compound & system & functional & remark & stable charge across the gap of Si [e] \\
\hline
regular Si-Si bond with added 2 F near the interface of SiO2 on Si(001) (model 3) & in the silicon, 1.6 Å away from interface 1 & DFT (r2SCAN) & one site in one model; shallow levels aren't counted & 0.00 \\